DFT results

At the r²SCAN+rVV10 level, the etch step (*O)SiF3 + CF4(g) → *OCF3 + SiF4(g) (CF4 breaking the last Si-O back bond; once the site has reacted with 1 HF) on a-SiO₂ surface at a coverage of 4.1 F nm⁻² (Si center with bond distances of 1.56, 1.57 and 1.57 Å to F and 1.61 Å to O before reaction, 1.61 Å bond cleaved, 1.45 nm² simulation cell) (remark: one patch of a glass that a learned potential made; one site of one small amorphous model; the surface is metastable, as it has a lower form) shows a Si-F distance at the transition state (a bond that the reaction forms) of 1.70 Å, a O-C distance at the transition state (a bond that the reaction forms) of 2.45 Å, a F-C distance at the transition state (a bond that the reaction breaks) of 2.41 Å and a Si-O distance at the transition state (a bond that the reaction breaks) of 1.71 Å. At the r²SCAN+rVV10 level, the reaction Si-H* + MoOF4 → Si-F* + MoHOF3 on H-capped silicon (100)-(2×1) surface, one H on each atom of the dimers (1.18 nm² surface unit cell) shows a Si-F distance at the transition state (a bond that the reaction forms) of 1.93 Å, a Mo-H distance at the transition state (a bond that the reaction forms) of 1.94 Å, a Si-H distance at the transition state (a bond that the reaction breaks) of 1.60 Å, a Mo-F distance at the transition state (a bond that the reaction breaks) of 2.15 Å, a lower bound on the transition state's imaginary frequency of 68 cm-1 and a zero-point correction to the transition-state energy (relative to the separated reactants) of -0.01 eV.